Computed values

## NaLaIn2Cl6 (R3)
B3PW91 results
calculated E_gap: 5.15 eV

## Ba2OsAs2 (I4/mmm)
GGA-PBEsol results
volume per atom: 30.4 Å³ per atom

## tetragonal SrSnO3 (I4/mcm), at 1.5 GPa
HSE06+BSE results
spectral reflectance at 589 nm: 11.54 %
RI at 589 nm: 2.029

## MnAgF6 (R-3)
HSE06 hybrid DFT results
net spin moment: 0.25 μB per atom

## Cu5Hg (Cmmm)
GGA-PBEsol results
remark: without LO-TO splitting
highest phonon wavenumber at q = 0 (without LO–TO splitting): 220 cm-1

## Li5NBr2 (Immm), (001) in-plane biaxial strain of +1.5%
MACE-MPA-0 (machine-learned potential) results
volume per atom: 17.7 Å³ per atom

## InGa3Al2N6 (R3)
GGA-PBEsol results
hole effective mass (harmonic mean over directions): 0.532 mₑ
Voigt–Reuss–Hill shear modulus: 99.08 GPa
VRH Young's modulus: 251.6 GPa
elastic modulus C11: 329.2 GPa
elastic modulus C12: 125.9 GPa

## WHfSi3C5 (P3m1)
r2SCAN meta-GGA results
formation energy: 0.01 eV per atom

## MoCuAl2 (P4/mmm), (100) in-plane biaxial strain of +2.4%
r2SCAN meta-GGA results
volume per atom: 14.1 Å³ per atom

## trinickel disulphide (Cmcm)
r2SCAN meta-GGA results
electronic density of states near the Fermi level (within about 0.2 eV): 0.735 states/eV per atom

## PtNi7 (P-6m2), (0001) in-plane biaxial strain of -2.4%
r2SCAN meta-GGA results
calculated E_gap: 0.00 eV

## Ti3W3Al2C4 (P3m1), uniaxial [0001] strain of -0.8%
MACE-MPA-0 (machine-learned potential) results
elastic strain energy: 0.854 meV per atom
stress along the uniaxial loading direction (positive for tension): -2.779 GPa

## ZrIr3B (Pm-3m)
GGA-PBEsol results
calculated E_gap: 0.00 eV

## MoSi (P213)
r2SCAN meta-GGA results
mass per unit volume: 7.170 g cm⁻³
average nearest-neighbor distance ⟨d_NN⟩: 2.430 Å
a-axis lattice constant: 4.862 Å
average distance from the Mo site to its 13 nearest neighbors: 2.782 Å

## C13H11Br2N2Sb (Cm)
evGW@r2SCAN results
calculated lowest direct bandgap: 4.939 eV

## Co4NiVS8 (R3m)
GGA-PBEsol results
remark: without LO-TO splitting
highest phonon wavenumber at q = 0 (without LO–TO splitting): 536 cm-1

## Pt5Si3 (Pbam)
r2SCAN+SOC results
electronic density of states near the Fermi level (within about 0.4 eV): 0.295 states/eV per atom

## ZnPdAg3 (Cm)
HSEsol results
electronic density of states near the Fermi level (within about 0.4 eV): 0.253 states/eV per atom

## NbW3Mo (Fmm2), uniaxial [010] strain of +1%
r2SCAN meta-GGA results
maximum distance from Mo to its first-shell neighbors: 2.776 Å
average strain perpendicular to the loading direction: -0.307 %

## C12H12CrO6 (R3), at 1.5 GPa
EV93 results
remark: doubtful: the result may have an error that comes from the set-up or the analysis
average electron effective mass: 4.65 mₑ

## 3R-TaSe2 (R3m), at 4 GPa
SCAN results
electronic density of states near the Fermi level (within about 0.2 eV): 0.746 states/eV per atom
average electron speed at the Fermi level: 2.966 10⁵ m/s

## C54 RuAl2, (001) in-plane biaxial strain of -1%
PET-OMAD-S (machine-learned potential) results
elastic strain energy: 2.977 meV per atom
half-trace of the in-plane stress tensor (compression negative): -3.537 GPa

## LiTiIrSn (F-43m), on the lattice of LiHfIrSn
GGA-PBEsol results
average electron effective mass: 0.92 mₑ

## In3Ga4AlSb8 (Pm)
r2SCAN meta-GGA results
spectral reflectance at 589 nm: 40.90 %
RI at 589 nm: 4.380
optical extinction coefficient at a wavelength of 193 nm: 2.192

## MnCo2Fe9 (P4/mmm)
r2SCAN meta-GGA results
remark: doubtful: it relaxed to a cell whose proportions differ from the given one's by over 8%
formation energy: 0.06 eV per atom

## Pt3Ni3Cd2 (Pmmm)
DFT-LDA results
net spin moment: 0.21 μB per atom

## ordered AlTe0.5Se0.5 (P-6m2)
rev-vdW-DF2 results
average electron effective mass: 0.54 mₑ

## TaRuFeTl (F-43m)
MACE-MPA-0 (machine-learned potential) results
remark: without LO-TO splitting
highest phonon wavenumber at q = 0 (without LO–TO splitting): 187 cm-1

## BaMgCu2P2 (P-3m1), +3% biaxial strain in the (10-10) plane
SevenNet-0 (machine-learned potential) results
elastic strain energy: 9.779 meV per atom
half-trace of the in-plane stress tensor (compression negative): 2.675 GPa

## C14H4Cl6N4 (P-1)
r2SCAN+D3(BJ)-ATM+SOC results
calculated E_gap: 2.22 eV

## CoPtAl2 (P21)
BEEF-vdW results
electronic density of states near the Fermi level (within about 0.4 eV): 0.556 states/eV per atom
electron spin polarization in an energy window around E_F: -30.58 %
maximum site-projected spin moment: 0.755 μB

## PtS2Cl6 (P-1), at 2 GPa
r2SCAN+D3(BJ) results
average electron effective mass: 0.72 mₑ